Calculations on Co2Al2Cr7S16 (space group R3m, No. 160) with r2SCAN yield a largest site-resolved magnetic moment of 2.68 Bohr magnetons, a saturation magnetisation μ_0M_s of 0.00 T and an energy by which FM order is favored over the best competing order of -17 meV per magnetic atom.
With G0W0@r2SCAN, we obtain for potassium germanium iodide (KGeI3) (space group P21/m, No. 11) (start: r²SCAN) a smallest direct energy gap from single-shot GW with r²SCAN orbitals and eigenvalues of 3.72 eV and a lowest direct bandgap relative to the fundamental bandgap (one-shot GW from r2SCAN) of 0.19 eV.
With r2SCAN+rVV10, we obtain for SiTe2 (space group C222) a net magnetic moment μ of 0.0 μB per atom.
Calculations on yttrium oxide (Y2O3) (space group R-3c, No. 167) (compare: structure) with PBEsol against the same structure yield a ΔE (PBEsol) with respect to the trial's reported lower-lying structure of 51 meV per atom.
With the Bethe-Salpeter equation (on r2SCAN's bands), we obtain for lithium orthosilicate (Li4SiO4) (space group P-43n, No. 218) a lowest singlet exciton binding energy from the Bethe–Salpeter equation of 1.325 eV, a splitting between the lowest singlet and the lowest bright exciton of 372 meV, an energy difference ΔE between the first non-dark singlet state and the lowest singlet state of 197 meV, a total oscillator strength per unit volume of the lowest-energy bright exciton of 0.31 per nm³, an oscillator strength of the first bright exciton along its strongest polarization direction of 0.3 per nm³ and an exciton singlet–triplet splitting of 265.0 meV.
With PBEsol+DMFT at 600 K with a fixed double counting, paramagnetic, we obtain for MnCo2 (space group I4/mmm, No. 139) (double counting: fixed, kelvin: 600) a gap in the paramagnetic DMFT spectral function of 0.0 eV, a largest long-lived local moment of the paramagnet along a single axis from dynamical mean-field theory of 3.4 Bohr magnetons and a largest single-axis instantaneous local moment from dynamical mean-field theory of 3.59 Bohr magnetons.
With r2SCAN+D4, we obtain for GaGeBr5 (space group P-1, No. 2) a heat of formation of -0.8 eV/atom.
Calculations on Tl2SnSb2Se6 (space group P-3, No. 147) with HSE06 yield a calculated band-gap energy of 1.1 eV.
Calculations on ScCoGe2 (space group Immm) with r2SCAN yield a mass density of 6.51 g/cm3, an E_hull (compound itself excluded from the hull) of 4 meV per atom, an E_coh per atom of 4.65 eV/atom and a density of states at the Fermi level of 0.34 per eV per atom.
Calculations on Dy2AlGe2 (space group P4/mbm, No. 127) with r2SCAN yield a heat of formation of -0.8 eV/atom.
Calculations on Th2RuRhGe2 (space group Imm2) with r2SCAN yield a mass density of 10.46 g/cm3, an E_hull (compound itself excluded from the hull) of 54 meV per atom, an E_coh per atom of 6.04 eV/atom and a density of states at the Fermi level of 0.58 per eV per atom.
With r2SCAN fit to orders, Monte Carlo, we obtain for potassium tetrafluoromanganate(III) (KMnF4) (space group R-3, No. 148) (transition: Curie) a Curie temperature from energy mapping of 96 K.